vdW-DF2 gives the (11-20) surface of Hf3ZrC2Sn2 in P3m1 (8.3 Å film) a work function φ of 4.1 eV.

PBEsol predicts that a (100) slab of Sr-Mg-Ir compound SrMg$_{2}$Ir$_{2}$ (thickness t ≈ 11 Å (ordered-cell indices), Ru substitution at the outermost Ir sites) has a work function φ of 3.7 eV.

v2-sregTM gives the (10-10) surface of Mg2NiSi in P63/mmc (7.1 Å film) a work function φ of 3.6 eV.

LDA predicts that the (100) face of Nb-Ni-Al compound NbNiAl$_{2}$ in I$\bar{4}$m2, No. 119 (slab thickness = 7.5 Å) has a work function φ of 4.2 eV.

r2SCAN+D3(BJ)-ATM predicts that a 2D sheet of TiMoSe$_{4}$ (titanium molybdenum selenide) in Cm, No. 8 (2-layer stack) has a work function φ of 5.8 eV.

r2SCAN+D3(BJ) predicts that a sheet of HfZr2Se3Te3 in Cm (1 layer) has a work function φ of 5.0 eV.

MS0 gives the (100) face of ordered Zr$_{0.5}$Ti$_{0.5}$Si$_{2}$ in Pmma, No. 51 (slab thickness = 7.2 Å) a work function φ of 4.3 eV.

LDA predicts that the (001) face of RhAg$_{2}$F$_{8}$ (rhodium silver fluoride) in C2/m, No. 12 (slab thickness = 8.7 Å) (remark: doubtful) has a work function φ of 7.7 eV.

PBEsol predicts that the (110) face of Hf-Mn-Rh compound Hf$_{5}$MnRh$_{4}$ in P4/mmm, No. 123 (slab thickness = 6.8 Å) has a work function φ of 4.2 eV.

HSE06 predicts that the (100) face of Sc$_{2}$Ti$_{2}$Sn$_{2}$O (scandium titanium tin oxide) in I4/mmm, No. 139 (slab thickness = 4.1 Å) has a work function φ of 3.5 eV.

PBEsol gives the (010) face of BaAg$_{2}$VS$_{4}$ (barium silver vanadium sulfide) in I222, No. 23 (slab thickness = 7.0 Å) a work function φ of 4.5 eV.

r2SCAN gives the (100) face of Sc$_{5}$GeTe$_{4}$ in I4/m, No. 87 (slab thickness = 13.7 Å) a work function φ of 3.2 eV.